Task: estimate the RPBE//rev-vdW-DF2 result for O–P bond scission of PO* to O* + P* over Ru(0001).
Answer: forward activation barrier from the adsorbed reactant 1.05 eV

Task: estimate the RPBE//rev-vdW-DF2 result for the reaction MoO2(acac)2* → MoO2(CH3C(O)CHC(CH2)O)(acac)* + H* on Mo(321) (acac: acetylacetonate).
Answer: forward activation barrier from the adsorbed reactant 0.15 eV and E_TS relative to the gas-phase reactant -3.12 eV